Q: What does r2SCAN + T-matrix and Boltzmann transport give for a zinc interstitial (Zn_i) in 3C-carborundum in F-43m (charge state +2, free-carrier scattering neglected) (remark: this method missed its lab check on dopants that give free carriers; the defect's scattering is probably a little low; may not be converged in the phonon mesh; rough, as it's largely extrapolated to long waves)?
A: The lattice part of the thermal conductivity at room temperature with 1 × 10²¹ defects per cm³ is 79.5 W m-1 K-1.